monoclinic indium oxide (C2/m), (100) face, 5.8 Å thick layer; PBEsol; mean distance to the nearest neighbour 2.091 Å; distance between the film's outermost nuclei 4.295 Å; shortest distance between two atoms 2.037 Å
orthorhombic CdMgO3Zn (Imm2), (100) face, 5.0 Å thick layer; LDA; electron affinity 4.66 eV
NiAs-type chromium monotelluride, (10-10) face, 3.6 Å thick layer; CHGNet 0.3.0 (machine-learned potential); surface energy 0.36 J/m²
trigonal C2Si2SnTa (P3m1); r²SCAN; volume 14.3 Å³ per atom
trigonal Al4As5Ga2P (P3m1), neutral Al vacancy (site 4 of 4), 36-atom host supercell, chemical potentials taken from the elemental phases; revPBE (remark: doubtful: it includes the strain energy of another functional's geometry); formation energy 3.53 eV
RuRhAl2 (P4/mmm), (110) surface, 10.5 Å film; BLYP; work function 4.37 eV
monoclinic AlAs4In3 (Cm), (010) face, 10.5 Å thick layer; LDA; computed band gap 0.75 eV
BaSiO3 (P212121); MACE-MPA-0 (machine-learned potential); formation energy -3.13 eV per atom; vs expt.: formation enthalpy -388.7 kcal/mol (298 K)